Computed values

ωB97M-V//r2SCAN+rVV10 gives dicobalt hexacarbonyl tert-butylacetylene adsorbed on dried amorphous SiO2, with strained, exposed Si and 1.4 free OH per nm² (molecularly adsorbed at 0.69 per nm²) (remark: the same calculation in r2SCAN+rVV10 missed its lab check; one small patch, and a learned potential made the glass; the surface is metastable, as it has a lower form) an adsorption energy (negative if bound) of -0.92 eV.